Computed values

mBEEF run on Zn2PCl (I-42d) finished: volume = 23 Å³/atom
r2SCAN+D3(BJ)-ATM run on Rh2In2Sn (P4/mbm, no. 127), substitutional silicon impurity at the tin site (Si_Sn), site fraction 1/6 finished: ΔE_sub = -0.1 eV
DFT-PBEsol run on Zr3Ir2RhAl3 (P-62m, no. 189) finished: elastic constant C33 = 173.6 GPa, elastic constant C44 = 88.81 GPa, ν_VRH = 0.380, polycrystalline longitudinal sound velocity = 5.035 km/s, isotropic aggregate VS = 2.218 km/s, Debye temperature ΘD from the average sound velocity = 290.1 K
vdW-DF-cx run on AgAuGa2Se4 (I-4), Si substituting for Ga (site 1 of 2), 1 in 10 (remark: doubtful: it includes the strain energy of another functional's geometry) finished: ΔE_sub = 1.5 eV
DFT (LDA) run on MgGeF4 (P1, no. 1), 2D form, 1-layer finished: IP = 7.3 eV
DFT-r2SCAN run on In2Al6As7Sb (P3m1, no. 156), substitutional silicon impurity at the aluminum site (Si_Al) (site 1 of 6), site fraction 1/18 (remark: doubtful) finished: net magnetic moment of the simulation cell (spin only) = 0.229 Bohr magnetons, largest local magnetic moment (spin contribution) = 0.045 Bohr magnetons
DFT-PBEsol run on Pb3S2Te (C2/c, no. 15) (remark: doubtful) finished: electron effective mass m* = 0.13 m_e
DFT-r2SCAN run on CrOCl, 2D form finished: cell length a = 3.190 Å, b-axis lattice constant = 3.868 Å, out-of-plane distance between the outermost atoms = 5.072 Å
MEAM (force field) run on Pt2Ni5 (I4/mmm, no. 139) finished: volume = 12 Å³/atom
DFT-r2SCAN run on Ca4Zn3 (Fmmm, no. 69) finished: crystallographic density Dx = 3.058 g cm⁻³, mean nearest-neighbour (NN) spacing = 3.042 Å, mean interatomic distance between zinc and its 12 nearest neighbouring atoms = 3.210 Å
r2SCAN+rVV10 run on V2CoGa (P4/mmm, no. 123) finished: N(E) within ~0.4 eV of EF = 1.032 states/eV per atom
DFT-r2SCAN run on (010) Sr3InAlSi2 surface (Imm2, no. 44), slab thickness = 4.8 Å finished: N(E) within ~0.2 eV of EF = 0.893 states/eV per atom
r2SCAN+SOC run on La3GeS2 (Immm), (001) surface, 18.8 Å film finished: N(E) within ~0.2 eV of EF = 0.352 states/eV per atom
DFT-r2SCAN run on TaZn8 (I4/mmm), (100) surface, 16.3 Å film finished: WF = 4.3 eV
DFT-HSE06 run on MgS2O7 (P-1, no. 2) finished: calculated maximum gap around the Fermi energy = 7.939 eV, calculated occupied-unoccupied gap = 7.939 eV
MACE-MPA-0 (machine-learned potential) run on AlIn2GaN4 (I-4, no. 82) finished: isotropic aggregate VS = 3.364 km/s, Debye temperature ΘD from the average sound velocity = 471.5 K
DFT-r2SCAN run on Sr2Pd2Ag (P4/mbm), Zn substituting for Pd, 1 in 12 finished: N(E) within ~0.4 eV of EF = 0.416 states/eV per atom
DFT-HSE06 run on LaNiO6At (P312, no. 149), neutral lanthanum self-interstitial (La_i), 27-atom cell, μi = μi(pure element) (remark: doubtful: it includes the strain energy of another functional's geometry) finished: E_f = -6.3 eV
DFT-HSE06 run on (11-20) CsAgTeCl6 surface (P312, no. 149), slab thickness = 6.9 Å finished: calculated band gap = 3.3 eV
DFT-r2SCAN run on Ca2CdAsSb (Cmc21, no. 36), substitutional aluminum impurity at the cadmium site (Al_Cd), site fraction 1/6 (remark: doubtful) finished: ΔE_sub = 0.6 eV
OFR2 run on HfCo6Ge4Si2 (P312), Pb substituting for Ge (site 1 of 3), 1 in 12 (remark: doubtful: it includes the strain energy of another functional's geometry) finished: ΔE_sub = 2.8 eV
DFT-HSE06 run on Y8Ge3PS4 (R-3m, no. 166) finished: N(E) within ~0.4 eV of EF = 0.156 states/eV per atom
GAM run on (11-20) Cd2Zn2S3Te surface (R3m, no. 160), slab thickness = 4.0 Å (remark: doubtful: it includes the strain energy of another functional's geometry) finished: surface energy per unit area = 0.1 J/m²
MACE-MPA-0+D3(BJ) (machine-learned potential) run on SbSeBr (P3m1) finished: bulk modulus K = 19 GPa